Computed values

formula; system; theory; remark; (+1/0) charge transition level above the VBM of 4H-SiC [eV]; E_C − E(+1/0) for 4H-SiC [eV]; (+1/0) charge transition level above the VBM of amorphous SiO₂ [eV]; (+1/0) charge transition level below the CBM of amorphous SiO₂ [eV]
O vacancy near where SiO₂ meets the (11̄00) face of 4H-SiC; 2.6 Å into the amorphous SiO2 from interface 2, at a site bonded to 2 Si; HSE06; "one site in one model; one charge is only metastable; this method missed its lab check"; -0.21; 3.34; 2.22; 5.25